crystal  case  theory  remark  result
amorphous In-Ga-O with In:Ga = 2:1  In atom (bonded to 5 O; to 4 O without the defect; 3.37 Å from the defect) at interstitial H (charge -1; as H on metal; nearest metals In at 1.7 Å, In at 2.7 Å, In at 2.9 Å, In at 3.3 Å and In at 3.4 Å)  HSE06 on r2SCAN geometries  such values missed their lab check, which had only other elements; a learned potential made the glass; usually not the lowest form at this charge; includes a lasting rearrangement of the glass; the sign means little, as η is near 1  quadrupole coupling C_Q of ¹¹⁵In -164 MHz
amorphous In-Zn-O with In:Zn = 2:1  In atom (bonded to 5 O; 3.93 Å from the defect) at an O vacancy (charge +2; the missing O was bonded to 3 In and 1 Zn; nearest metals Zn at 2.0 Å, In at 2.4 Å, In at 2.5 Å, In at 2.6 Å and In at 3.3 Å)  DFT-r2SCAN  such values missed their lab check, which had only other elements; a learned potential made the glass  quadrupole coupling C_Q of ¹¹⁵In 214 MHz; field-gradient asymmetry η 0.65